crystal & symmetry & case & functional & remark & result \\
\hline
Hf6NiSb2 & P-62m & (11-20) surface & BEEF-vdW, on RPBE's structures & - & O adsorption energy (BEEF-vdW) -3.55 eV \\
(100)-oriented YZr3N4 surface & Pm-3m, cubic & - & BEEF-vdW, on RPBE's structures & - & O adsorption energy (BEEF-vdW) -1.51 eV \\
(001)-oriented Au5Sn2 surface & C2/c, monoclinic & slab: large & BEEF-vdW, on RPBE's structures & - & O adsorption energy (BEEF-vdW) 0.86 eV; BEEF-vdW adsorption energy of OH 0.06 eV; ΔE_O* − ΔE_OH* (BEEF-vdW) 0.79 eV \\
(111)-oriented Fe2Co21B6 surface & Fm-3m, cubic & - & BEEF-vdW, on RPBE's structures & - & O adsorption energy (BEEF-vdW) -0.88 eV \\
Co2GaGe & Fm-3m & (110) surface & BEEF-vdW, on RPBE's structures & - & O adsorption energy (BEEF-vdW) 0.19 eV \\
Pt2NiGe & Fmmm & (111) surface & BEEF-vdW, on RPBE's structures & - & O adsorption energy (BEEF-vdW) 0.75 eV; BEEF-vdW adsorption energy of CO -1.50 eV; ΔE_O* − ΔE_CO* (BEEF-vdW) 2.25 eV \\
(111)-oriented L12 Fe3Ge surface & - & - & BEEF-vdW, on RPBE's structures & - & O adsorption energy (BEEF-vdW) -0.37 eV \\
(011)-oriented CaAg2 surface & Imma, orthorhombic & - & BEEF-vdW, on RPBE's structures & relaxed again to a volume 8% larger than its try's & O adsorption energy (BEEF-vdW) -1.20 eV; BEEF-vdW adsorption energy of OOH 1.43 eV; ΔE_O* − ΔE_OOH* (BEEF-vdW) -2.63 eV \\
PrPt3B & P4mm & (111) surface & BEEF-vdW, on RPBE's structures & - & O adsorption energy (BEEF-vdW) -0.80 eV; BEEF-vdW adsorption energy of OOH 2.58 eV; ΔE_O* − ΔE_OOH* (BEEF-vdW) -3.38 eV \\
(11-21)-oriented Sc2NbB6 surface & P6/mmm, hexagonal & - & BEEF-vdW, on RPBE's structures & - & O adsorption energy (BEEF-vdW) -2.63 eV \\
(100)-oriented rock-salt ScN surface & - & - & BEEF-vdW, on RPBE's structures & - & O adsorption energy (BEEF-vdW) 0.92 eV \\
(10-10)-oriented ScTaN2 surface & P63/mmc, hexagonal & - & BEEF-vdW, on RPBE's structures & - & O adsorption energy (BEEF-vdW) -2.65 eV \\